| Compound | Space group | Method | Remark | Highest-frequency Γ mode without LO–TO splitting [cm⁻¹] |
|---|---|---|---|---|
| ordered Mg0.5Hg0.5F2 | No. 123 | DFT (PBEsol) | without LO-TO splitting | 425 |